First-principles data

Ge₃Si₄C₃ (#8), neutral native silicon interstitial, 30-atom cell / DFT (r2SCAN) / DOS near EF (about ±0.4 eV) 0.083 states/eV per atom